- SiHCl3(a) → SiHCl2(a) + Cl(a) on the Si-terminated (10-12) face of TaSi2: r²SCAN+rVV10//rev-vdW-DF2 (remark: not checked against measurements) reaction energy with each species adsorbed separately -1.08 eV
- aqueous oxidation of the Si-Si bond of SiH(SiH3)2-SiH3 (a cluster model of silicon) by H2O2 with H3O⁺, 3 extra explicit H2O, preassociated etchant at 1 mol/L, concerted oxidation: ωB97M-V/SMD//B3LYP-D4 (remark: this method missed its lab check) free energy of the pre-reaction complex with respect to the isolated reactants at 25 °C 23.7 kJ mol⁻¹, Gibbs energy of the transition state relative to the separated reactants (2 Si-O bonds form, Si-Si breaks, O-O breaks and 2 H transfers, 25 °C) 142.5 kJ/mol, G(product complex) − G(separated reactants) at 25 °C -466.8 kJ mol⁻¹
- InGaZnO4 (P2/m), vacancy of Zn next to interstitial H, with its cations ordered, net spin 1 μB at charge +2 and 0 μB at charge +1: r²SCAN (remark: one charge would lose its carrier to a band; such barriers missed their lab check, and real ones can be far lower) electron capture barrier Eb (classical, CCD, initial charge state q = +2) 0.29 eV
- substitutional Ga atom in the top layer of Cu(111): BEEF-vdW on rescaled rev-vdW-DF2 geometries (remark: the same calculation in rev-vdW-DF2 missed its lab check on pure metals) E_subst for Ga replacing Cu, with μ(Ga) = E(GaH3, gas) − (3/2)E(H2, gas) and μ(Cu) = E(solid Cu) per atom -2.03 eV, ΔE_seg (this site minus the equivalent site at 4.1 Å depth) -0.33 eV
- amorphous SiOₓ with x = 1.75 (modelled as Si40O70), one H2O molecule, at one cell's bottleneck, in a ring of 11 Si and 9 O atoms, centred 2.03 Å from the nearest atom of the undisturbed glass, closest contact H to O 1.68 Å: rev-vdW-DF2 on r²SCAN+rVV10 geometries (remark: not checked against measurements; the glass is a bond-switching model) permeation energy barrier ΔE_perm (top of the easiest pathway through the glass, with the free gas as zero) 0.43 eV, migration energy Em (deepest site to the peak of the lowest-barrier path across the glass) 0.86 eV
- third transition state in the aqueous cleavage of the Si-N bond of SiF3-NHSiH3 (a cluster model of silicon nitride) by H3PO4 with H3O⁺, 3 further explicit waters, etchant at 1 mol/L, its parts already together, associative path; at this point: Si-O forms and H transfer: B3LYP-D4/C-PCM silicon–nitrogen separation along the bond to the leaving group 1.911 Å, unsigned wavenumber of the imaginary mode 83 1/cm, Si-O distance (forming bond) 2.884 Å, angle between the incoming and leaving groups at the reaction center 88 degrees
- In2O3 (amorphous), In atom (bonded to 5 O; to 6 O without the defect; 2.14 Å from the defect) at an O vacancy (charge 0; the missing O was bonded to 4 In; nearest metals In at 1.6 Å, In at 2.1 Å, In at 2.1 Å and In at 2.7 Å): r²SCAN (remark: such values missed their lab check, which had only other elements; a learned potential made the glass; it may ionize in a larger cell) ¹¹⁵In NMR quadrupolar coupling parameter C_Q 169 MHz, quadrupolar asymmetry parameter ηQ 0.66
- Pca2₁ HfO2 with Al on 6.25% and Nb on 6.25% of the cation sites, (001) layer biaxially strained by -2%, one Hf28Al2Nb2O64 quasirandom cell, no configurational averaging: LDA (remark: not checked against measurements) unit-cell dimension a 5.075 Å, cell parameter b 4.842 Å, c-axis lattice parameter 5.045 Å
- TS3 for Si–Ge bond cleavage in SiH(GeH3)(OH)-GeH3 (SiGe cluster model) by aqueous OH⁻, 3 further explicit waters, etchant at 1 mol/L, associative path; at this point: H transfer: B3LYP-D4/C-PCM silicon–germanium separation along the bond to the leaving group 4.118 Å, unsigned wavenumber of the imaginary mode 1417 1/cm
- rutile TiO2 with 1 Ti replaced by Si in a supercell of 8 formula units, Cm phase under (110) epitaxial strain to match MoO2: r²SCAN+rVV10 (remark: not checked against measurements; for one orientation of the dopants) strain energy relative to the unstrained cell 130.6 meV per formula unit, mean in-plane stress σ∥ (tension positive) -6.1 GPa, film in-plane strain set through the basal cell parameter (positive in tension) 6.80 %, in-plane film strain due to the mismatch in c (positive if tensile) -4.81 %
- TiI3 adsorbed on Al-terminated γ-TiAl(110): rev-vdW-DF2 (remark: this method missed its lab check on binding energies) Gibbs adsorption energy within the harmonic approximation at 200 °C and 10 Pa -1.66 eV, Gibbs adsorption energy within the harmonic approximation at 300 °C and 10 Pa -1.38 eV, Gibbs adsorption energy within the harmonic approximation at 400 °C and 10 Pa -1.10 eV
- intermediate in the gas-phase ligand metathesis HfF4 + AlH(CH3)2 → HfHF3 + Al(CH3)2F, 2S+1 = 1, both reactant-side and product-side bonds present: ωB97X-D3(BJ) Al–F separation for the bond created by the reaction 1.83 Å, Mayer bond order of the new Al–F bond made by the reaction 0.57
- reaction MoH2(EtCp)* → MoH2* + (EtCp)* on Mo(110): harmonic transition-state theory on r²SCAN+rVV10//rev-vdW-DF2 (remark: the same calculation in rev-vdW-DF2 missed its lab check on barriers; a much lower path may exist; DFT didn't follow the whole path) 200 °C forward rate constant, log10(k/s⁻¹) -2.6, 300 °C forward rate constant, log10(k/s⁻¹) 0.1, 400 °C forward rate constant, log10(k/s⁻¹) 2.0, lg(k_rev/s⁻¹) at 300 °C, site-normalised, unit coverages 1.0
- β-Si3N4, Ir incorporated on the Si sublattice, μ_tot(q = 0) = 1 μB, μ_tot(q = -1) = 2 μB: HSE06 (remark: the spin is unsure; such values missed their lab check) structural relaxation energy of the q = 0 state from the atomic positions of the q = -1 state 0.74 eV, S (q = 0, from the q = -1 geometry) 13, energy of the effective phonon mode at charge 0, 1D configuration coordinate for the 0/-1 transition 48 meV, structural relaxation energy of the q = -1 state from the atomic positions of the q = 0 state 0.74 eV, S (q = -1, from the q = 0 geometry) 13, energy of the effective phonon mode at charge -1, 1D configuration coordinate for the 0/-1 transition 47 meV
- interstitial hydrogen near the interfaces of SiO2 on the polar basal faces of 4H-SiC, 7.0 Å into the 4H-SiC from interface 2, the C face, (000-1), of 4H-SiC against SiO2, bonded to 1 C + 1 Si at charge +1, bonded to 4 Si at charge -1: TASK (remark: one site in one model; the same calculation in HSE06 missed its lab check) effective correlation energy U_eff at charge state 0 -1.58 eV
- isolated slab with 16 metal-atom layers built from bulk ferroelectric Pca21 HfO2 in the (011) orientation, uncapped clean surfaces, c-axis polar, sides named for the polarization inherited from the bulk on cutting: one-shot HSE06 on r²SCAN+rVV10 orbitals and geometries (remark: not checked against measurements; the film left that phase as it relaxed, and what it became depends on the search; the phase may yet survive in DFT; a lower form may have been missed; the k-mesh can miss a band edge) ionization energy at the positive polar face 6.90 eV, ionisation potential at the negatively polarised face 6.90 eV, Eea (positively polarised face) 1.31 eV, P− surface electron affinity 1.31 eV, theoretical energy band gap (counting any surface states) 5.59 eV
- the aqueous cleavage of the Si-N bond of Si(OH)3-NH2 (a cluster model of silicon nitride) by acid hydrolysis with H3O⁺, no further explicit waters, etchant at 1 mol/L, associative path: ωB97M-V/C-PCM//B3LYP-D4 (remark: this method missed its lab check; the change with temperature is unreliable; with so few waters the separated reactants lie too high, so the etchant seems too reactive; ωB97M-V's Si-N barriers are far below those from measured etch rates) lg(k/s⁻¹) per bond from Eyring theory at 80 °C and c(etchant) = 1 mol/L 1.9, lg(k/s⁻¹) per bond from Eyring theory at 160 °C and c(etchant) = 1 mol/L 4.0
- amorphous ZrO2 film on amorphous Al2O3, Al atom (bonded to 6 O at 1.84 to 2.05 Å; 0.1 Å into the amorphous ZrO2 from the interface) in a stack: PBEsol ΔSCF on HSE06 geometries (remark: atoms' shifts narrowly missed their lab check; one small model of the interface; the frozen core made Al's shifts 12% off in test molecules; includes this model's interface dipole) EB − ⟨EB⟩ for Al 2p (average taken inside the amorphous Al2O3) -0.40 eV, ΔEB(Al 2p, initial state) relative to the amorphous Al2O3 interior mean -0.01 eV, electronic relaxation contribution to the Al 2p BE shift from the average over interior aluminum atoms of the amorphous Al2O3 -0.39 eV
- free pair of neutral helium and rhodium atoms, lowest electronic state found, unrestricted calculation: scalar-relativistic r²SCAN ⟨S²⟩ at 0.07 Å 0.75, ⟨S²⟩ at 0.1 Å 0.75, ⟨S²⟩ at 0.125 Å 0.75, ⟨S²⟩ at 0.15 Å 0.75, ⟨S²⟩ at 0.2 Å 0.75, ⟨S²⟩ at 0.25 Å 0.75
- ordered Hf0.5Zr0.5O2 (Pc, No. 7), F incorporated on the O sublattice, polar orthorhombic phase, Hf and Zr in alternate (001) planes, charge 0, spin 1/2, on the O site with 1 Hf and 2 Zr at a mean 2.11 Å, about C1 symmetry, nucleus: Hf with 7 O at 2.06 to 2.23 Å, 3.38 Å from the atom with the most spin: DD-PBE0 on HSE06 geometries (remark: hardly checked against measurements for such a metal; the isotropic part lacks core polarization) A_iso(¹⁷⁷Hf) 27.6 MHz, dipolar ¹⁷⁷Hf hyperfine coupling constant T (A∥ = a_iso + 2T) -0.86 MHz
- (101) surface of α-cristobalite SiO2 with a single-silanol density of 4.9 nm⁻², etch step (*O)3Si(OCH3) + HCl(g) → (*O)2SiCl(OCH3) + *OH (HCl breaking the Si-O back bond), A_cell = 1.63 nm²: rev-vdW-DF2//r²SCAN+rVV10 (remark: not checked against measurements) pre-reaction adsorption energy (negative = favorable) -0.45 eV, reaction energy from separated reactants to product 0.87 eV, net energy change from non-interacting reactants to product at the preferred site among those tested 0.09 eV
- sodium- and gallium-codoped wurtzite ZnO, with 16.7% and 16.7% of cation sites occupied, respectively, zero pressure, one Zn32Na8Ga8O48 SQS, single-domain state: r²SCAN+rVV10 (remark: not checked against measurements) stiffness matrix element C11 173 GPa, stiffness matrix element C12 105 GPa, stiffness matrix element C13 93 GPa, stiffness matrix element C33 166 GPa, stiffness matrix element C44 34 GPa
- O vacancy with added 2 F near the interface of SiO2 on Si(001) (model 2), 0.2 Å from interface 1 on the amorphous SiO2 side: r²SCAN (remark: one site in one model; not checked against measurements) binding energy (positive if bound) relative to 2 separate atoms of interstitial F 5.4 Å into the amorphous SiO2 (Fermi level at the VBM of Si) 4.48 eV, binding energy (positive if bound) relative to 2 separate atoms of interstitial F 5.4 Å into the amorphous SiO2 (Fermi level at mid-gap of Si) 3.73 eV, binding energy (positive if bound) relative to 2 separate atoms of interstitial F 5.4 Å into the amorphous SiO2 (Fermi level at the CBM of Si) 2.97 eV
- HCl attack on a GeCl(OH)2-OGeH3 cluster representing GeO2 with Ge–O bond rupture in aqueous medium, extra explicit H2O: 3, etchant: 1 mol/L, preassociated, mechanism: associative: PBE0-D3(BJ)/SMD//B3LYP-D4 (remark: this method missed its lab check) free energy of the pre-reaction complex with respect to the isolated reactants at 25 °C 7.3 kJ mol⁻¹, Gibbs free energy of the first transition state (Ge-Cl bond formation) relative to the separated reactants at 25 °C 32.7 kJ mol⁻¹, Gibbs free energy of the first intermediate (adduct) relative to the separated reactants at 25 °C 24.2 kJ mol⁻¹, ΔG(separated reactants → adduct Int2) at 25 °C 19.1 kJ mol⁻¹, G_rel of the 3rd TS (Ge-O bond-breaking step, T = 25 °C, zero at isolated reactants) 35.8 kJ mol⁻¹, G(product complex) − G(separated reactants) at 25 °C 12.4 kJ mol⁻¹
- gaseous RhMe(CO)3⁺, doublet, cation of: tricarbonyl(methyl)rhodium: ωB97X-D3(BJ) lowest spin population on any one carbonyl ligand from Hirshfeld analysis 0.00, max Hirshfeld ρ_spin on one CO ligand 0.02
- Si-O bond-breaking step in wet etching of low-k SiCOH (modeled by the Si(CH3)3-OSiH3 cluster) by HF in water, associative attack at 1 molar etchant, with 3 more water molecules included explicitly: ωB97M-V/SMD//B3LYP-D4 (remark: this method missed its lab check; the change with temperature is unreliable) overall free-energy barrier ΔG‡ (80 °C, largest climb from the reactants or any earlier minimum) 116.8 kJ mol⁻¹, lg(k/s⁻¹) per bond from Eyring theory at 80 °C and c(etchant) = 1 mol/L -4.4
- reaction of adsorbed NH3 with adsorbed Cl to form adsorbed NH2 and adsorbed HCl on the Si-terminated (111) surface of TiSi2 in the C54 structure: RPBE//rev-vdW-DF2 (remark: not checked against measurements) reaction energy with each species adsorbed separately 0.61 eV
- Ge1 I1 La1 (P-3m1, No. 164), crystal structure from r2SCAN: HSE06 + Boltzmann transport with a constant mean free path (remark: the same calculation in r2SCAN missed its lab check; without dispersion, so weakly bound layers or chains may lie too far apart; so anisotropic that a polycrystal's value can lie far from the mean; numerically unsure, as it hardly conducts in one direction) apparent carrier density 1/(e·abs(⟨RH⟩)) at 295 K 0.363 ×10²² cm⁻³
- lithium- and indium-codoped wurtzite ZnO, with 16.7% and 16.7% of cation sites occupied, respectively, zero pressure, one Zn32Li8In8O48 SQS, single-domain state: r²SCAN+rVV10 (remark: not checked against measurements) piezoelectric constant e33 2.22 C/m², piezoelectric constant e31 -0.76 C/m², piezoelectric constant e15 -0.56 C/m², e31,f -2.42 C/m²
- the aqueous cleavage of the B-N bond of B(OH)2-NHB(NH2)2 (a cluster model of boron nitride) by water (helped by H3PO4), 3 further explicit waters, etchant at 1 mol/L, associative path: LC-ωPBE-D3(BJ)/SMD//B3LYP-D4 (remark: this method missed its lab check; in ωB97M-V/SMD it lies below a neighboring minimum, so is no barrier from that side) Gibbs free energy of the second transition state (H transfer) relative to the separated reactants at 25 °C 11.3 kJ mol⁻¹
- gaseous TiCl2(NH2)2, name: diamidodichlorotitanium: ωB97X-D3(BJ) center–ligand internuclear distance R(Ti–Cl) 2.209 Å, center–ligand internuclear distance R(Ti–N) 1.854 Å, bond angle ∠(Cl–Ti–Cl) 112 degrees, θ_min(Cl–Ti–N) 109 degrees, maximum Cl-Ti-N angle 110 degrees, bond angle ∠(N–Ti–N) 106 degrees
- In-Ga-Zn oxide (amorphous, 1:4:1 metal atomic ratio), O atom (neighbours Ga at 1.88 Å (which has 4 O), Ga at 1.94 Å (4 O), Ga at 2.15 Å (5 O); 2.92 Å from the defect) at an O vacancy (charge +1; the missing O was bonded to 3 In and 1 Ga; nearest metals Ga at 1.9 Å, In at 2.3 Å, In at 2.6 Å, In at 2.6 Å and Ga at 3.2 Å): HSE06 on r²SCAN geometries (remark: a learned potential made the glass; this form is never the stable one in HSE06) integrated s spin density within the atom's PAW sphere 0.007 electrons, p spin population ρp inside the atom's PAW sphere 0.047 electrons